Simulation summary

According to r²SCAN, Rb2RuO2Cl4 in I4/mmm (remark: doubtful: two programs disagree under PBEsol) has a lowest ω_opt(Γ) (< 0 if imaginary) of -128.4 cm-1.
According to MACE-MPA-0 (machine-learned potential), ZrMoSi4C6 in Pmm2 has a lowest ω_opt(Γ) (< 0 if imaginary) of 31.91 cm-1.
At the GGA-PBEsol level, Fe6Co4NiPt in C2/m shows a lowest ω_opt(Γ) (< 0 if imaginary) of -81.74 cm-1.
At the GGA-PBEsol level, tetragonal lanthanum orthoniobate (under uniaxial strain of +3% in the [001] direction, other dimensions fixed) shows a lowest ω_opt(Γ) (< 0 if imaginary) of 77.96 cm-1, an orientationally averaged electronic relative permittivity εr,∞ of 4.675, a mean long-wavelength refractive index of 2.162 and an optical birefringence (extraordinary minus ordinary) of -0.049. As measured, unstrained LaNbO4 (fergusonite, C2/c) has a refractive index of 2.077 (single crystal, least principal value).
According to PBEsol+D3(BJ), Cs2AlH5 in P4/mmm has a lowest ω_opt(Γ) (< 0 if imaginary) of 57.95 cm-1.
At the HSE level, CaPtPb2O6 in Cmmm (at 2.5 GPa) shows a lowest ω_opt(Γ) (< 0 if imaginary) of 77.41 cm-1.
At the GGA-PBEsol level, Y3GaAlN5 in R3m (on the lattice of In3GaAlN5) shows a lowest ω_opt(Γ) (< 0 if imaginary) of -51.21 cm-1.
At the HSE level, β-dimagnesium silicide (+2.4% axial strain in the [001] direction) shows a lowest ω_opt(Γ) (< 0 if imaginary) of 242.0 cm-1.